{"compound": "AsSF", "space_group": "P2_1/m", "method": "r2SCAN+rVV10", "electron effective mass for density of states calculations [mₑ]": 1.5, "effective density of states in the conduction band at 300 K [cm^-3]": 4.8e+19, "energy offset of the second conduction band from the first [eV]": 0.00, "hole effective mass [mₑ]": 1.4, "valence band DOS mass [mₑ]": 3.3, "300 K effective density of valence-band states NV [cm^-3]": 1.5e+20}
{"compound": "NpYK2S4", "space_group": "P2/m", "method": "r2SCAN+rVV10", "magnetization M [Bohr magnetons per atom]": 0.50}
{"compound": "ScHfNi4", "space_group": "F-43m", "method": "r2SCAN meta-GGA", "cell volume per atom [A^3/atom]": 13.4}
{"compound": "Ti2Pb2Cs2O7", "space_group": "P-3m1", "method": "r2SCAN shifted to the HSE06 gap", "ordinary-ray index of refraction at a wavelength of 589 nm": 2.00, "real part of the refractive index for E ∥ c at 589 nm": 1.90}
{"compound": "MgCrSn4", "space_group": "I4/mcm", "method": "r2SCAN meta-GGA", "cell volume per atom [A^3/atom]": 23.2}
{"compound": "D019 MgCd3", "space_group": "P63/mmc", "method": "r2SCAN meta-GGA", "bare intraband plasma frequency ħω_p [eV]": 6.78, "lowest of the three principal unscreened plasma energies [eV]": 6.69, "energy of the lowest-lying plasmon [eV]": 8.66, "−ε1/ε2 at 633 nm": 1.7, "αs (opaque sample) [%]": 14, "visible transmittance T_vis at a film thickness of 10 nm [%]": 15}
{"compound": "InZrY2C", "space_group": "P4/mmm", "method": "r2SCAN meta-GGA", "interband ε2 at 0.5 eV": 0.20, "interband ε2 at 0.75 eV": 1.0, "interband ε2 at 1 eV": 3.9, "interband ε2 at 1.25 eV": 11, "interband ε2 at 1.5 eV": 17, "interband ε2 at 2 eV": 23}
{"compound": "Al2In4Ca3", "space_group": "C2/m", "method": "r2SCAN meta-GGA", "remark": "metallic, and in good metals electrons carry most of the heat", "B/G": 1.45, "speed of sound (longitudinal) [km/s]": 4.12, "vt [km/s]": 2.47, "Debye sound velocity vD [km/s]": 2.73, "Debye temperature θD [K]": 275, "minimum lattice thermal conductivity [W/mK]": 0.58}
{"compound": "RuMgSb", "space_group": "Pnma", "system": "121Sb Mössbauer effect", "method": "r2SCAN meta-GGA", "Sb isomer shift relative to InSb [mm/s]": 2.28, "electric quadrupole interaction parameter eQV_zz for antimony [mm/s]": -7.03, "Vzz(Sb) [×10²¹ V/m²]": 16.0, "antimony electric field gradient (EFG) asymmetry parameter": 0.40}
{"compound": "V2TiMnO6", "space_group": "P1", "method": "HSE06 hybrid DFT", "computed Eg (direct) [eV]": 2.34}
{"compound": "La2Rh4InGe3", "space_group": "P-4m2", "method": "r2SCAN meta-GGA", "5s-projected electron count per In site in the occupied bands": 1.1, "DOS-weighted average of E − EF over occupied In 5s states [eV]": -6.05, "5p-projected electron count per In site in the occupied bands": 1.9, "DOS-weighted average of E − EF over occupied In 5p states [eV]": -3.37, "4s-projected electron count per Ge site in the occupied bands": 1.3, "DOS-weighted average of E − EF over occupied Ge 4s states [eV]": -9.15}
{"compound": "Mo4Nb3Ta2", "space_group": "P-3m1", "method": "r2SCAN meta-GGA", "interband ε2 at 0.5 eV": 95, "interband ε2 at 0.75 eV": 41, "interband ε2 at 1 eV": 33, "interband ε2 at 1.25 eV": 29, "interband ε2 at 1.5 eV": 25, "interband ε2 at 2 eV": 25}
{"compound": "YCeTl2S4", "space_group": "P2/m", "method": "r2SCAN+rVV10 shifted to the HSE06 gap", "static refractive index n(0)": 2.38, "ε_inf": 5.67, "index of refraction n for 589 nm light": 2.49, "birefringence in the long-wavelength limit": 0.034, "birefringence at 589 nm": 0.037, "absorption threshold for vertical transitions at α = 1 μm⁻¹ [eV]": 2.57}
{"compound": "Pd3Pb", "space_group": "Pm-3m", "method": "r2SCAN meta-GGA", "400–700 nm absorption cross section per volume of a sphere in water in the small-particle limit [μm²/μm³]": 12, "700–1350 nm absorption cross section per volume of a sphere in water in the small-particle limit [μm²/μm³]": 1.9}
{"compound": "NpNaO3", "space_group": "Cc", "method": "r2SCAN+U", "6d-projected electron count per Np site in the occupied bands": 1.6, "occupied Np 6d band center relative to the valence band maximum [eV]": -3.91, "5f-projected electron count per Np site in the occupied bands": 3.6, "occupied Np 5f band center relative to the valence band maximum [eV]": -1.57, "2p-projected electron count per O site in the occupied bands": 4.7, "occupied O 2p band center relative to the valence band maximum [eV]": -2.95}
{"compound": "C6H8FeN8O2S2", "space_group": "C2/c", "method": "r2SCAN+rVV10", "300 K effective density of valence-band states NV [cm^-3]": 1.2e+21, "splitting between the top valence band and the next same-spin band [eV]": 0.00, "E_VBM − E_VBM(opposite spin) [eV]": 1.39}
{"compound": "Bi14O24Se", "space_group": "P1", "method": "r2SCAN shifted to the HSE06 gap", "static refractive index n(0)": 2.25, "ε_inf": 5.04, "index of refraction n for 589 nm light": 2.33, "birefringence in the long-wavelength limit": 0.010, "birefringence at 589 nm": 0.010, "constringence": 19}
{"compound": "VNb4MgO12", "space_group": "P1", "method": "r2SCAN+U", "mh at 6° to [001] [mₑ]": 15}
{"compound": "AuMgGd", "space_group": "P-62m", "method": "r2SCAN meta-GGA", "density of states at the Fermi level [per eV per atom]": 0.69}
{"compound": "Ca2Au3P", "space_group": "Pmm2", "method": "r2SCAN meta-GGA", "density of states at the Fermi level [per eV per atom]": 0.36}
{"compound": "Cd3PtO8B2", "space_group": "C2/m", "method": "r2SCAN meta-GGA", "computed E_gap [eV]": 2.00}
{"compound": "Al2Cu5Pd", "space_group": "Pbam", "method": "r2SCAN meta-GGA", "Bader volume averaged over Pd sites [Å^3]": 19.0, "Bader volume averaged over Cu sites [Å^3]": 13.3, "Bader volume averaged over Al sites [Å^3]": 7.2}
{"compound": "RuPtCoO6", "space_group": "P-31c", "method": "r2SCAN+U", "mean atoms-in-molecules (AIM) charge on Co [e]": 1.53, "mean atoms-in-molecules (AIM) charge on Pt [e]": 1.76, "mean atoms-in-molecules (AIM) charge on Ru [e]": 2.11, "mean atoms-in-molecules (AIM) charge on O [e]": -0.90}
{"compound": "ordered K1.5Na0.5ZnF4", "space_group": "P-3m1", "method": "HSE06 hybrid DFT", "computed Eg (direct) [eV]": 7.09, "computed Eg^SOC [eV]": 7.07}
{"compound": "PdLa4N", "space_group": "C2/c", "method": "r2SCAN meta-GGA", "5d-projected electron count per La site in the occupied bands": 2.0, "DOS-weighted average of E − EF over occupied La 5d states [eV]": -1.55, "4f-projected electron count per La site in the occupied bands": 0.2, "DOS-weighted average of E − EF over occupied La 4f states [eV]": -1.81, "4d-projected electron count per Pd site in the occupied bands": 9.2, "DOS-weighted average of E − EF over occupied Pd 4d states [eV]": -3.43}
{"compound": "YAgAs2", "space_group": "P4/nmm", "method": "r2SCAN meta-GGA", "ε1 at 633 nm": 4.5, "absorptive part ε2 of the complex permittivity for 633 nm light": 13}
{"compound": "InBeRbF6", "space_group": "P2_1/m", "method": "r2SCAN meta-GGA", "energy spacing of the two uppermost valence bands [eV]": 0.00}
{"compound": "Pt5IrFe2", "space_group": "Pbam", "method": "r2SCAN meta-GGA", "magnetization M [Bohr magnetons per atom]": 0.00}
{"compound": "Ga9Rh2", "space_group": "P2_1/c", "method": "r2SCAN meta-GGA", "formation energy per atom [eV/atom]": -0.33}
{"compound": "CuRhCoHf", "space_group": "Pmmm", "method": "r2SCAN meta-GGA", "mean atoms-in-molecules (AIM) charge on Hf [e]": 1.63, "mean atoms-in-molecules (AIM) charge on Co [e]": -0.33, "mean atoms-in-molecules (AIM) charge on Rh [e]": -0.97, "mean atoms-in-molecules (AIM) charge on Cu [e]": -0.32}
{"compound": "Pd6NiMn2", "space_group": "Fmmm", "method": "r2SCAN meta-GGA", "Vzz(Mn) [×10²¹ V/m²]": -1.30, "manganese electric field gradient (EFG) asymmetry parameter": 0.03, "size of the Mn NMR quadrupolar coupling CQ [MHz]": 10.3, "highest nuclear quadrupole resonance frequency of manganese [MHz]": 3.10, "Vzz(Ni) [×10²¹ V/m²]": -7.32, "nickel electric field gradient (EFG) asymmetry parameter": 0.15}
{"compound": "Al2AuPd8", "space_group": "C2/m", "method": "r2SCAN meta-GGA", "4d-projected electron count per Pd site in the occupied bands": 9.4, "DOS-weighted average of E − EF over occupied Pd 4d states [eV]": -2.72, "5d-projected electron count per Au site in the occupied bands": 9.7, "DOS-weighted average of E − EF over occupied Au 5d states [eV]": -4.16, "3p-projected electron count per Al site in the occupied bands": 1.9, "DOS-weighted average of E − EF over occupied Al 3p states [eV]": -4.06}